DFT results

* glassy InGaZnO₄, O atom (bonded to 2 In and 2 Zn; 3.44 Å from the defect) at interstitial H (charge +1; as a hydroxyl; nearest metals Ga at 2.5 Å, Zn at 2.6 Å, Zn at 2.7 Å, In at 2.7 Å and Zn at 3.1 Å): HSE06 on r²SCAN geometries (remark: such values missed their lab check; a learned potential made the glass) quadrupole coupling C_Q of ¹⁷O -1.73 MHz